- BiSbTe₃, sheet, untwisted bilayer, Te over a subsurface Te site of the other layer: PBE+D3(BJ) (remark: doubtful) ionisation energy 4.85 eV
- MoTe2, sheet, two layers, parallel, Te over Te: PBEsol ionisation energy 4.01 eV
- SnS₂, sheet, parallel-stacked bilayer, S on top of S: LDA ionisation energy 6.89 eV
- Bi2Te2S, sheet: PBE+D3(BJ) ionisation energy 5.37 eV
- WS₂, sheet, parallel-stacked bilayer, S on top of S: PBEsol ionisation energy 5.56 eV
- InGaSSe, sheet, two layers, parallel, S over a hollow: vdW-DF2 (remark: doubtful) ionisation energy 5.58 eV
- InTe, sheet, double layer, interlayer rotation 180°, Te at the In top site: HSE06 ionisation energy 5.40 eV
- BiSbSe₂Te, sheet, double layer, interlayer rotation 180°, Se at the Sb top site: PBE+D3 ionisation energy 5.29 eV
- WSeTe, sheet, two layers, parallel, Te over a hollow: HSE06@PBE (remark: doubtful) ionisation energy 5.42 eV
- SnSSe, sheet, bilayer, 180° twist, Se on top of Se: LDA (remark: doubtful) ionisation energy 6.45 eV
- GaSe, sheet, 180°-twisted bilayer with Se in the hollow position: HSE06 ionisation energy 5.88 eV
- HfS₂, sheet, parallel-stacked bilayer, S on top of S: HSE06@PBE ionisation energy 6.87 eV